Computed values

Formula; Symmetry; Theory; Volume [Å³ per atom]
CaYPd6; P-6m2, #187; r²SCAN; 17
Ta5Nb5Rh2; C2/m; r²SCAN; 17
Sc5ZrRh6; Cmmm; r²SCAN; 17
Hf6CoGa2; P-62m, #189; r²SCAN; 19